At the TASK level, SrB2S4 (space group R-3, No. 148) (+2% (0001) biaxial strain) shows a computed band gap of 4.05 eV. According to DFT-r2SCAN, monoclinic aluminium niobate (remark: doubtful) has an electron effective mass of 1.36 m_e. At the DFT-HSE06 level, Bi2ZnBa2 (space group Ibam, No. 72) (uniaxial [010] strain of +2.4%, laterally clamped) shows a computed smallest direct gap of 0.851 eV, an energy relative to the unstrained cell of 3.610 meV/atom and a uniaxial stress, positive in tension of 1.317 GPa. According to DFT-r2SCAN, NiCo3Ge3Si (space group R3) (-2.4% biaxial strain in the (10-10) plane, other dimensions held) has a density of states within about 0.2 eV of the Fermi level of 0.388 states/eV per atom, an energy relative to the unstrained cell of 19.74 meV/atom and a mean in-plane stress, positive in tension of -12.07 GPa. Measurements on AgGaS2 (I-42d) find a band gap of 2.6 eV (chalcopyrite, direct, approximate). At the TASK level, chalcopyrite silver thiogallate shows a computed smallest direct gap of 2.365 eV. At the DFT-r2SCAN level, cubic VSrO3 (space group Pm-3m, No. 221) (+2.25% [110]/[001] shear strain) shows a density of states within about 0.2 eV of the Fermi level of 0.292 states/eV per atom, a spin polarisation near the Fermi level of 92.30 %, a largest spin moment on one atom of 0.882 μB, an energy relative to the unstrained cell of 2.246 meV/atom and a shear stress of 2.834 GPa. At the PET-MAD-S 1.6 (machine-learned potential) level, NbCaS3 (space group Pm-3m, No. 221) shows a volume of 22.4 Å³/atom. According to PBEsol+SOC, MgMn2Ti (space group P4/mmm, No. 123) (remark: doubtful) has a magnetic moment of 0.92 μB/atom. According to DFT-HSE06, PbTiSe (space group P4/nmm, No. 129) has a computed band gap of 0.00 eV. At the DFT (LDA) level, ZnSiCl6 (space group R-3, No. 148) (fixed CdSiCl6 cell) shows a computed band gap of 1.84 eV. According to DFT-r2SCAN, CuGdMg2 (space group I4/mmm, No. 139) (fixed Mg2GdAg cell) has a bulk modulus of 38 GPa. At the DFT-PBEsol level, RbHgBr3 (space group Pm-3m) shows a volume of 33.7 Å³/atom. At the MACE-MPA-0 (machine-learned potential) level, Pd3ZrSr2Sb4 (space group P-4m2, No. 115) shows a formation energy of -0.78 eV/atom. At the DFT-r2SCAN level, lithium superoxide (space group Pnnm, No. 58) shows a density of states within about 0.2 eV of the Fermi level of 0.536 states/eV per atom. As measured, BaCrO4 (Pnma) has a formation enthalpy of -1446 kJ/mol (298 K). According to LAK, barium chromate (space group I41/a, No. 88) (remark: doubtful: it includes the strain energy of another functional's geometry) has a formation energy of -2.54 eV/atom. According to DFT-HSE06, AgCsBr2 (space group P4/nmm, No. 129) has an electron effective mass of 0.29 m_e.